Within r2SCAN+rVV10, Ac4InTe3 (space group Pm-3m) is found to have a mass density of 7.71 g/cc, an energy relative to competing phases of -6 meV atom⁻¹, a cohesive energy of the solid of 4.70 eV per atom and an electronic density of states at the Fermi level N(EF) of 0.27 per eV per atom.
TiY2N3 (space group Immm, #71) was studied in DFT-PBEsol, where its mass density equals 5.95 g/cc, its energy relative to competing phases equals 137 meV atom⁻¹ and its electronic density of states at the Fermi level N(EF) equals 0.25 per eV per atom.
WIn6O12 (space group R-3, #148) was studied in DFT-r2SCAN, where its mass density equals 7.55 g/cc, its energy relative to competing phases equals 7 meV atom⁻¹ and its cohesive energy of the solid equals 4.89 eV per atom.
In3AsS3 (space group Cm, #8) was studied in DFT-r2SCAN, where its mass density equals 4.35 g/cc, its energy relative to competing phases equals 58 meV atom⁻¹ and its cohesive energy of the solid equals 3.29 eV per atom.
Mo2Ba3O8 (space group C2, #5) was studied in r2SCAN+U, where its mass density equals 5.53 g/cc and its energy relative to competing phases equals 73 meV atom⁻¹.
Within r2SCAN+rVV10, CsCl-type scandium antimonide is found to have a mass density of 5.91 g/cc, an energy relative to competing phases of 439 meV atom⁻¹, a cohesive energy of the solid of 4.20 eV per atom and an electronic density of states at the Fermi level N(EF) of 0.81 per eV per atom. Experimentally, ScSb (Fm-3m) has a cohesive energy of 774 kJ/mol, or 4.01 eV per atom (heats of formation).
RuTi7Zn8N16 (space group P1, #1) was studied in r2SCANh, where its mass density equals 5.14 g/cc and its energy relative to competing phases equals 67 meV atom⁻¹.
Within r2SCAN+rVV10, CsHf2Cl9 (space group P2/c) is found to have a mass density of 3.95 g/cc, an energy relative to competing phases of -3 meV atom⁻¹ and a cohesive energy of the solid of 4.43 eV per atom.
argyrodite-type Cu7PS6 (space group P213, #198) was studied in DFT-r2SCAN, where its mass density equals 4.99 g/cc, its energy relative to competing phases equals 46 meV atom⁻¹ and its cohesive energy of the solid equals 3.72 eV per atom.
Within DFT-r2SCAN, WZn8Mg18O27 (space group R-3m, #166) is found to have a mass density of 5.03 g/cc, an energy relative to competing phases of 120 meV atom⁻¹, a cohesive energy of the solid of 4.77 eV per atom and an electronic density of states at the Fermi level N(EF) of 0.03 per eV per atom.
Within DFT-r2SCAN, Sr2Fe2Ge2N (space group C2/m) is found to have a mass density of 5.41 g/cc, an energy relative to competing phases of -8 meV atom⁻¹, a cohesive energy of the solid of 4.18 eV per atom and an electronic density of states at the Fermi level N(EF) of 0.26 per eV per atom.
Cd2SeS (space group P-4m2, #115) was studied in r2SCAN+rVV10, where its mass density equals 5.23 g/cc, its energy relative to competing phases equals 7 meV atom⁻¹ and its cohesive energy of the solid equals 2.86 eV per atom.
barium tetragermanate-type BaSi4O9 (space group P321, #150) was studied in DFT-r2SCAN, where its mass density equals 3.98 g/cc, its energy relative to competing phases equals 30 meV atom⁻¹ and its cohesive energy of the solid equals 6.39 eV per atom.
orthorhombic tantalum(V) nitride was studied in DFT-r2SCAN, where its mass density equals 9.95 g/cc, its energy relative to competing phases equals -114 meV atom⁻¹ and its cohesive energy of the solid equals 7.25 eV per atom. In the lab, Ta3N5 (Cmcm) shows a density of 9.85 g/cm³.
Within DFT-r2SCAN, Ga2Cu2Ca (space group I4/mmm, #139) is found to have a mass density of 5.84 g/cc, an energy relative to competing phases of 61 meV atom⁻¹, a cohesive energy of the solid of 3.41 eV per atom and an electronic density of states at the Fermi level N(EF) of 0.41 per eV per atom.
zirconium silicon telluride (ZrSiTe) (space group P4/nmm, #129) was studied in r2SCAN+rVV10, where its mass density equals 6.12 g/cc, its energy relative to competing phases equals -46 meV atom⁻¹, its cohesive energy of the solid equals 5.35 eV per atom and its electronic density of states at the Fermi level N(EF) equals 0.21 per eV per atom. In the lab, it shows a density of 6.309 g/cm³ (tetragonal, X-ray density from lattice parameters).
Within r2SCAN+rVV10, W17ZrSe36 (space group P-6m2, #187) is found to have a mass density of 8.95 g/cc, an energy relative to competing phases of 30 meV atom⁻¹, a cohesive energy of the solid of 5.19 eV per atom and an electronic density of states at the Fermi level N(EF) of 0.20 per eV per atom.
Within DFT-r2SCAN, SnPaSb (space group I4/mmm, #139) is found to have a mass density of 9.64 g/cc, an energy relative to competing phases of 5 meV atom⁻¹, a cohesive energy of the solid of 4.58 eV per atom and an electronic density of states at the Fermi level N(EF) of 0.68 per eV per atom.
Within DFT-r2SCAN, stibiopalladinite (Pd5Sb2) (spin polarization neglected) is found to have a mass density of 10.29 g/cc, a cohesive energy of the solid of 3.99 eV per atom and an electronic density of states at the Fermi level N(EF) of 0.488 per eV per atom. Measurements on Pd5Sb2 (stibiopalladinite, P63cm) find a density of 10.8 g/cm³ (calculated from X-ray cell).
Within DFT-r2SCAN, Ru2DySi2 (space group I4/mmm, #139) is found to have a mass density of 8.49 g/cc, an energy relative to competing phases of -171 meV atom⁻¹ and an electronic density of states at the Fermi level N(EF) of 0.42 per eV per atom.
DyRbSe4 (space group P4/nbm, #125) was studied in r2SCAN+rVV10, where its mass density equals 5.66 g/cc and its energy relative to competing phases equals -12 meV atom⁻¹.
Within DFT-r2SCAN, TiPtCa2O6 (space group P21/c, #14) is found to have a mass density of 6.13 g/cc, an energy relative to competing phases of 23 meV atom⁻¹ and a cohesive energy of the solid of 5.75 eV per atom.
α′-InAg3 was studied in DFT-r2SCAN, where its mass density equals 9.92 g/cc, its energy relative to competing phases equals 13 meV atom⁻¹, its cohesive energy of the solid equals 2.79 eV per atom and its electronic density of states at the Fermi level N(EF) equals 0.29 per eV per atom.
Within r2SCAN+rVV10, ZrCuSiAs-type ZnLaAsO (space group P4/nmm, #129) is found to have a mass density of 6.54 g/cc, an energy relative to competing phases of -135 meV atom⁻¹ and a cohesive energy of the solid of 5.06 eV per atom.
Hf4AlSi (space group I422) was studied in DFT-r2SCAN, where its mass density equals 11.00 g/cc, its energy relative to competing phases equals 10 meV atom⁻¹, its cohesive energy of the solid equals 6.18 eV per atom and its electronic density of states at the Fermi level N(EF) equals 0.62 per eV per atom.
Within DFT-r2SCAN, Al3GaAs4 (space group I-43m, #217) is found to have a mass density of 4.09 g/cc, an energy relative to competing phases of 2 meV atom⁻¹ and a cohesive energy of the solid of 3.72 eV per atom.
Mo3Pr2O12 (space group C2/c, #15) was studied in DFT-HSE06, where its mass density equals 4.97 g/cc and its energy relative to competing phases equals 19 meV atom⁻¹. Measurements on Mo3Pr2O12 (phase not stated) find a density of 4.84 g/cm³.
Within DFT-r2SCAN, Ho5TeS4 (space group R-3m, #166) is found to have a mass density of 8.17 g/cc, an energy relative to competing phases of 30 meV atom⁻¹ and an electronic density of states at the Fermi level N(EF) of 0.49 per eV per atom.
Within r2SCAN+rVV10, Cs8Hf4Se11 (space group C2) (no spin) is found to have a mass density of 5.14 g/cc and a cohesive energy of the solid of 4.24 eV per atom.
Within r2SCAN+rVV10, NiLa3 (space group Pnma, #62) is found to have a mass density of 6.71 g/cc, an energy relative to competing phases of 2 meV atom⁻¹, a cohesive energy of the solid of 4.56 eV per atom and an electronic density of states at the Fermi level N(EF) of 0.92 per eV per atom.
MnCa7Sr24O32 (space group R3m, #160) was studied in PBE0, where its mass density equals 4.67 g/cc and its energy relative to competing phases equals 39 meV atom⁻¹.
GaMg2PN4 (space group Pmn21, #31) was studied in DFT-r2SCAN, where its mass density equals 3.88 g/cc, its energy relative to competing phases equals 34 meV atom⁻¹ and its cohesive energy of the solid equals 4.57 eV per atom.